Computed values

Ca2RhPtP2 in Pmc21
functional: r²SCAN
shear elastic modulus: 43.0 GPa
Young modulus: 113 GPa
Poisson ratio: 0.31
calculated density: 6.25 g cm⁻³
K: 92.6 GPa
elastic anisotropy index Aᵁ: 0.66

cubic Al10Ta in Fd-3m
functional: r²SCAN
R at λ = 450 nm: 66 %
R at λ = 550 nm: 65 %
R at λ = 633 nm: 65 %
R at λ = 650 nm: 66 %